First-principles data

B2GP-PLYP-D3(BJ)//ωB97X-D3(BJ) run on gas-phase ion-pair formation e⁻ + EtOH → CH2OH⁺ + CH3⁻ + e⁻, parent molecule: ethanol (remark: not checked against measurements) finished: thermodynamic energy threshold E_thr at 0 K = 11.14 eV
ωB97M-V//ωB97X-D3(BJ) run on electron-induced dipolar dissociation of gaseous GeCl3(NSi2H6) into Cl⁻ and GeCl2(NSi2H6)⁺ (remark: not checked against measurements) finished: thermodynamic energy threshold E_thr at 0 K = 7.85 eV
ωB97M-V//ωB97X-D3(BJ) run on gas-phase dipolar dissociation e⁻ + MoH(CO)5 → MoH(CO)4⁻ + CO⁺ + e⁻ (remark: not checked against measurements; far from the other functionals) finished: thermodynamic energy threshold E_thr at 0 K = 12.87 eV
CCSD(T)//ωB97X-D3(BJ) run on gas-phase dissociative ionization e⁻ + TaMe3 → TaMe2 + CH3⁺ + 2 e⁻ (remark: not checked against measurements; a ground state's spin is unsure; spin-contaminated) finished: thermodynamic energy threshold E_thr at 0 K = 12.91 eV
ωB97M-V//ωB97X-D3(BJ) run on the gas-phase dissociative ionization e⁻ + AgCp → Ag + Cp⁺ + 2 e⁻ (remark: not checked against measurements) finished: thermodynamic energy threshold E_thr at 0 K = 9.88 eV
CCSD(T)//ωB97X-D3(BJ) run on gas-phase dissociative electron attachment e⁻ + SiH3(CH2SiMe3) → SiH2(CH2SiMe3)⁻ + H (remark: not checked against measurements) finished: thermodynamic energy threshold E_thr at 0 K = 2.57 eV
r2SCAN-D4//ωB97X-D3(BJ) run on electron-induced cleavage of a free CF3CN molecule into neutral CF3, the CN⁺ fragment ion and 2 outgoing electrons, parent molecule: trifluoroacetonitrile finished: thermodynamic energy threshold E_thr at 0 K = 18.52 eV
B2GP-PLYP-D3(BJ)//ωB97X-D3(BJ) run on the gas-phase dissociative ionization e⁻ + HfCl2(OEt) → HfCl2 + OEt⁺ (rearranged) + 2 e⁻ (remark: not checked against measurements; spin-contaminated) finished: thermodynamic energy threshold E_thr at 0 K = 11.67 eV
B2GP-PLYP-D3(BJ)//ωB97X-D3(BJ) run on gas-phase DEA pathway from Ir(CO)(PF3) to the fragment anion PF3⁻ and its neutral counterpart Ir(CO) (remark: not checked against measurements) finished: thermodynamic energy threshold E_thr at 0 K = 2.27 eV
ωB97M-V//ωB97X-D3(BJ) run on gas-phase dissociative electron attachment e⁻ + Hf(NMe2)2(OH) → Hf(NMe2)2 + OH⁻ (remark: not checked against measurements) finished: thermodynamic energy threshold E_thr at 0 K = 3.65 eV
ωB97M-V//ωB97X-D3(BJ) run on gas-phase dissociative ionization e⁻ + ZnMe(tBu) → ZnMe + tBu⁺ + 2 e⁻ (remark: not checked against measurements) finished: thermodynamic energy threshold E_thr at 0 K = 9.16 eV
B2GP-PLYP-D3(BJ)//ωB97X-D3(BJ) run on the gas-phase dissociative ionization e⁻ + HfBr → Hf + Br⁺ + 2 e⁻ (remark: not checked against measurements; includes a large, rough spin-orbit shift; spin-contaminated; an atom's spin-orbit lowering may be too small) finished: thermodynamic energy threshold E_thr at 0 K = 16.07 eV